{"compound": "Ca2Pt2Cd", "space_group": "Immm", "system": "averaged over orientations, single crystal with fully diffuse surfaces", "method": "RPBE + a Boltzmann size-effect model", "remark": "not checked against measurements; its bulk resistivity comes from a calculation that missed its lab check", "square-wire resistivity at 295 K and 5 nm linewidth [uOhm cm]": 43.5, "square-wire resistivity at 295 K and 10 nm linewidth [uOhm cm]": 27.0, "square-wire resistivity at 295 K and 20 nm linewidth [uOhm cm]": 18.7, "square-wire resistivity at 295 K and 50 nm linewidth [uOhm cm]": 13.7}
{"compound": "TaIr", "space_group": "Pmma", "system": "(100) top surface, current along [010], single crystal with fully diffuse surfaces", "method": "PBEsol + a Boltzmann size-effect model", "remark": "not checked against measurements; its bulk resistivity comes from a calculation that missed its lab check; the lattice has imaginary phonons at 295 K in one or more functionals", "square-wire resistivity at 295 K and 5 nm linewidth [uOhm cm]": 32.9, "square-wire resistivity at 295 K and 10 nm linewidth [uOhm cm]": 29.1, "square-wire resistivity at 295 K and 20 nm linewidth [uOhm cm]": 27.1}
{"compound": "InNi2Lu2", "space_group": "Cmmm, no. 65", "system": "(111) top surface, current along [10-1], single crystal with fully diffuse surfaces, with the a axis shorter than b", "method": "r2SCAN + a Boltzmann size-effect model", "remark": "not checked against measurements; its bulk resistivity comes from a calculation that missed its lab check", "square-wire resistivity at 295 K and 5 nm linewidth [uOhm cm]": 32.8, "square-wire resistivity at 295 K and 10 nm linewidth [uOhm cm]": 21.8, "square-wire resistivity at 295 K and 20 nm linewidth [uOhm cm]": 16.2}
{"compound": "molybdenum monoboride", "space_group": "I4_1/amd, no. 141", "system": "(111) top surface, current along [1-10], single crystal with fully diffuse surfaces", "method": "r2SCAN + a Boltzmann size-effect model", "remark": "not checked against measurements; its bulk resistivity comes from a calculation that missed its lab check", "square-wire resistivity at 295 K and 5 nm linewidth [uOhm cm]": 26.1, "square-wire resistivity at 295 K and 10 nm linewidth [uOhm cm]": 19.1, "square-wire resistivity at 295 K and 20 nm linewidth [uOhm cm]": 15.4}
{"compound": "Ir3Li", "space_group": "Imm2, no. 44", "system": "(111) top surface, current along [10-1], single crystal with fully diffuse surfaces", "method": "r2SCAN + a Boltzmann size-effect model", "remark": "not checked against measurements; its bulk resistivity comes from a calculation that missed its lab check", "square-wire resistivity at 295 K and 5 nm linewidth [uOhm cm]": 28.7, "square-wire resistivity at 295 K and 10 nm linewidth [uOhm cm]": 22.2, "square-wire resistivity at 295 K and 20 nm linewidth [uOhm cm]": 18.6}